First-principles data

Calculations on HgMg2SeSTe (Cm) with r2SCAN+D3(BJ) yield a hole effective mass (harmonic mean over directions) of 0.248 m_e. With GLLB-SC, we obtain for a two-dimensional (2D) nanosheet of InSiS₃ a hole effective mass (harmonic mean over directions) of 3.705 m_e. Calculations on Ba₂CdP₂ (Ibam) with DFT-PBEsol yield a hole effective mass (harmonic mean over directions) of 0.518 m_e. Calculations on Rb₂TlFeO₄ (I-4) with DFT (r2SCAN) (remark: not the ground state) yield a hole effective mass (harmonic mean over directions) of 0.726 m_e, a G_Hill of 11.69 GPa, an E_VRH of 32.50 GPa, an elastic stiffness c11 of 108.4 GPa, an elastic stiffness c12 of 38.20 GPa and an elastic stiffness c13 of 40.77 GPa.